Simulation summary

VSn in R3̄m by WC (remark: doubtful: it includes the strain energy of another functional's geometry) → relative energy E_rel (reference: P6/mmm structure) 366.5 meV per atom